DFT results

Mo in Im-3m, solute Pt on the (110) surface, unreconstructed, with the step along [1-11], on the vicinal (5 4 -1) surface with terraces 11.5 Å wide, one Pt per 8.1 Å of step, relative to Pt in place of a top-layer Mo atom in the terrace's middle by r2SCAN+rVV10 on rescaled PBEsol geometries (remark: not checked against measurements) -> E_site (solute replacing Mo at the step edge) -0.25 eV, site energy of the solute embedded in the lower terrace in place of a top-layer molybdenum atom at the step foot 0.58 eV, relative energy of the step-bound adatom configuration (additional Mo atom taken at the bulk energy per atom) 0.05 eV, site energy of the solute adsorbed on the terrace, with a bulk reservoir for the extra molybdenum atom 0.43 eV
clean (10-10)-oriented GaN surface, C atom (bonded to 3 H and Al; one of 2 alike) of intact adsorbed AlMe3, adsorption density 1.01 nm⁻² by PBEsol ΔSCF on r2SCAN+rVV10 geometries (remark: its lab check passed, but had no case like this; partly dissociated, with a bond stretched by over 18%; at best metastable, as a reacted form is lower) -> BE(C 1s) relative to E_vac of the surface prior to adsorption (single-line experimental calibration) 288.46 eV
bare aluminum (111) substrate, band of the C-O stretch of CO bonded to Al (mixed with the C-O stretch of CO bonded to Mo; one mode per cell) at the reacting site after the step Mo(CO)6 → Mo(CO)5* + CO*, 1.1 nm² supercell by r2SCAN+rVV10 (remark: the product may have lower forms) -> mean length of the bonds involved in the stretch 1.143 Å, Cartesian interatomic force constant along the bond 103.9 eV/Å², share of the assigned vibration in the band 70 %
amorphous InGaZnO4 with 6.9 OH per nm², band of the twist of SiH2 bonded to N and O (mixed with the C-C stretch of CH3 bonded to C; one mode per cell) at the reacting site before the step O-H* + O-SiH2(NHtBu)* → (O)2SiH2* + tBuNH2 (earlier: SiH2(NHtBu)2 binds at O-H and loses NHtBu as tBuNH2), 1.2 nm² cell by rev-vdW-DF2 (remark: such values missed their lab check in r2SCAN+rVV10; one small patch, and a learned potential made the glass) -> harmonic vibrational frequency 782 cm^-1